When the reaction CH3C(CH3)OH* → CH3C(CH3)O* + H* on Ru(0001) is calculated with optB88-vdW//rev-vdW-DF2 (remark: the same calculation in rev-vdW-DF2 missed its lab check), the intrinsic activation energy of the surface step, from the adsorbed reactant is 0.78 eV. When the dissociation of adsorbed H2 into 2 H adatoms on Mo(110) with CO preadsorbed at 12.5 nm⁻² (slab cell with a surface area of 1.12 nm²) is calculated with RPBE//rev-vdW-DF2, the intrinsic activation energy of the surface step, from the adsorbed reactant is 1.20 eV, the reverse activation barrier from the separately adsorbed products is 1.16 eV and the apparent activation barrier, referenced to the gas-phase reactant is 1.21 eV. When C2H2* → CHC* + H* on Si/Ti-terminated Ti5Si3(0001) is calculated with r²SCAN+rVV10//rev-vdW-DF2 (remark: the same calculation in rev-vdW-DF2 missed its lab check; run without spin, with rev-vdW-DF2's change with spin added; the program warned about an electronic state; the barrier may be too low, as DFT didn't follow the whole path), the intrinsic activation energy of the surface step, from the adsorbed reactant is 1.11 eV and the apparent activation barrier, referenced to the gas-phase reactant is -3.51 eV. When CH2CNCH* dissociation to CHCNCH* + H* at the (111) surface of iridium is calculated with RPBE//rev-vdW-DF2, the intrinsic activation energy of the surface step, from the adsorbed reactant is 0.47 eV. When CH2NC dissociation into CH2 and CN on the Si-terminated (011) surface of IrSi (lattice axes b < a < c) is calculated with rev-vdW-DF2 (remark: this method missed its lab check), the intrinsic activation energy of the surface step, from the adsorbed reactant is 1.59 eV. When the reaction SiHCl* → SiCl* + H* on Si-terminated TiSi(210) (axes b < c < a) is calculated with r²SCAN+rVV10//rev-vdW-DF2 (remark: the same calculation in rev-vdW-DF2 missed its lab check), the intrinsic activation energy of the surface step, from the adsorbed reactant is 0.71 eV. When the reaction Ti(CH3)2* → Ti(CH2)(CH3)* + H* on Si-terminated C49-TiSi2(021) (axes a < c < b) is calculated with r²SCAN+rVV10//rev-vdW-DF2 (remark: the same calculation in rev-vdW-DF2 missed its lab check; a bond is so stretched that an adsorbate may be little more than its pieces; the barrier may be far too high, as the path may not begin at the reactant's lowest pose), the intrinsic activation energy of the surface step, from the adsorbed reactant is 0.78 eV. We ran rev-vdW-DF2 on Al(C2H5)F* → Al(C2H5)* + F* on Al/Ni-terminated NiAl(110) (remark: this method missed its lab check; the top lies below the separated reactants or products) and found that its intrinsic activation energy of the surface step, from the adsorbed reactant is 0.72 eV. When BBB* → B2* + B* on Al/Co-terminated CoAl(110) is calculated with RPBE//rev-vdW-DF2 (remark: the saddle has no imaginary mode on a rigid slab), the intrinsic activation energy of the surface step, from the adsorbed reactant is 1.24 eV. We ran RPBE//rev-vdW-DF2 on the surface reaction CH3NC(CH2)N_ads → CH2CN_ads + CH3N_ads on RuAl(100), Al termination and found that its intrinsic activation energy of the surface step, from the adsorbed reactant is 1.18 eV. We ran r²SCAN+rVV10//rev-vdW-DF2 on the reaction Cu(hfac)2* → Cu(hfac)* + hfac* on Cu(111) (hfac: hexafluoroacetylacetonate) (remark: the same calculation in rev-vdW-DF2 missed its lab check) and found that its intrinsic activation energy of the surface step, from the adsorbed reactant is 0.11 eV and its apparent activation barrier, referenced to the gas-phase reactant is -1.97 eV. We ran r²SCAN+rVV10//rev-vdW-DF2 on the reaction Co(CO)4* → Co(CO)3* + CO* on Co(0001) (remark: the same calculation in rev-vdW-DF2 missed its lab check; a ligand is bound by another atom than usual; its magnetic state may differ from rev-vdW-DF2's; it probably has a faster way to split; further bonds break past the saddle) and found that its intrinsic activation energy of the surface step, from the adsorbed reactant is 0.13 eV. We ran optB88-vdW//rev-vdW-DF2 on CNH* dissociation to CN* and H* on the Mo/N termination of β-Mo2N(001) (remark: the same calculation in rev-vdW-DF2 missed its lab check; the program warned about an electronic state) and found that its intrinsic activation energy of the surface step, from the adsorbed reactant is 0.83 eV. When the elementary step C2H2* → 2CH* on HfN(100) (Hf/N-terminated) is calculated with RPBE//rev-vdW-DF2 (remark: the program warned about an electronic state), the intrinsic activation energy of the surface step, from the adsorbed reactant is 2.96 eV and the apparent activation barrier, referenced to the gas-phase reactant is 1.51 eV. We ran optB88-vdW//rev-vdW-DF2 on CHF2* dissociation to CF2* + H* at the (111) surface of rhodium (remark: the same calculation in rev-vdW-DF2 missed its lab check) and found that its intrinsic activation energy of the surface step, from the adsorbed reactant is 0.46 eV. We ran rev-vdW-DF2 on the MoSi2(10-11) surface reaction CH3O* → HCHO* + H* (hexagonal crystal structure, Si-terminated slab) (remark: this method missed its lab check; the surface itself rearranges) and found that its intrinsic activation energy of the surface step, from the adsorbed reactant is 1.57 eV. We ran rev-vdW-DF2 on SiH3I* → SiH3* + I* on the Si-terminated CoSi2(111) surface (remark: this method missed its lab check) and found that its intrinsic activation energy of the surface step, from the adsorbed reactant is 0.51 eV and its apparent activation barrier, referenced to the gas-phase reactant is 0.12 eV. We ran rev-vdW-DF2 on Al(CH3)2ClF* ⟶ Al(CH3)2F* + Cl* at the Al-terminated (110) facet of γ-phase TiAl (remark: this method missed its lab check) and found that its intrinsic activation energy of the surface step, from the adsorbed reactant is 0.47 eV. When the reaction CH3CHCHC* → CH3CCHC* + H* on Al/Ir-terminated IrAl(110) is calculated with rev-vdW-DF2 (remark: this method missed its lab check), the intrinsic activation energy of the surface step, from the adsorbed reactant is 0.98 eV. When the elementary step cyclo[CH(SiI)CHCHCHCH]_ads → Cp_ads + SiI_ads at the nickel/silicon-terminated NiSi(111) surface is calculated with optB88-vdW//rev-vdW-DF2 (remark: the same calculation in rev-vdW-DF2 missed its lab check; the barrier may be too low, as DFT didn't follow the whole path), the intrinsic activation energy of the surface step, from the adsorbed reactant is 0.50 eV. When the surface reaction SiBr2N(CH3)2_ads → N(CH3)2_ads + SiBr2_ads on Mo3Si(110), Si termination is calculated with RPBE//rev-vdW-DF2, the intrinsic activation energy of the surface step, from the adsorbed reactant is 0.55 eV. We ran r²SCAN+rVV10//rev-vdW-DF2 on scission of surface-bound COH into surface-bound OH and a carbon adatom on the N/Ti termination of TiN(100) (remark: the same calculation in rev-vdW-DF2 missed its lab check) and found that its intrinsic activation energy of the surface step, from the adsorbed reactant is 0.28 eV.